First-principles data

Cu2CdCl4 (space group I-42m) / MACE-MPA-0 (machine-learned potential) / formation energy -0.8 eV/atom
O6 Sc1 Ti2 V1 (space group R3) / PBEsol (remark: doubtful) / formation energy -3.0 eV/atom
As4 Hf2 Pd1 (space group P$\bar{4}$m2) / RPA@r2SCAN / formation energy -0.7 eV/atom
Al1 Mn1 Pt1 (space group P6$_{3}$/mmc) / r2SCAN / formation energy -0.8 eV/atom
Ga2 Gd1 La1 Ni4 (space group P$\bar{6}$m2) / r2SCAN / formation energy -0.5 eV/atom
C3 Ga6 N2 (space group R$\bar{3}$m) / HSE06 / formation energy 0.2 eV/atom
Al2 Fe1 Hg2 Mn3 (space group Fmmm) / AM05 (remark: doubtful: it includes the strain energy of another functional's geometry) / formation energy 0.1 eV/atom
Nb2 S10 Sn3 (space group C2/m) / PET-OMat-S+D3(BJ) (machine-learned potential) / formation energy -0.7 eV/atom
Sb1 Se2 Sn1 (space group P2$_{1}$/m) / PBEsol / formation energy -0.3 eV/atom
Fe3 O8 Sb1 Zn2 (space group R$\bar{3}$m) / optPBE-vdW / formation energy -1.4 eV/atom
O2 Pb1 (space group C2/m) / PBEsol+D3 (remark: doubtful: it includes the strain energy of another functional's geometry) / formation energy -0.9 eV/atom; vs experiment: O2 Pb1 (tetragonal, P42/mnm): formation enthalpy -277 kJ/mol
Fe1 Pd1 (space group R$\bar{3}$m) / r2SCAN (remark: doubtful: it includes the strain energy of another functional's geometry) / formation energy 0.0 eV/atom
Mo4SiC2P (space group P-6m2) / SCAN (remark: doubtful: it includes the strain energy of another functional's geometry) / formation energy -0.1 eV/atom
Nb4Re (space group I4/m) / TM (remark: doubtful: it includes the strain energy of another functional's geometry) / formation energy -0.2 eV/atom
Ti2Ta2Ru2Co3Ni3 (space group R3m) / PBEsol / formation energy -0.3 eV/atom
C1 Ga1 Hf3 (space group Pm$\bar{3}$m) / PET-OMat-S (machine-learned potential) / formation energy -0.5 eV/atom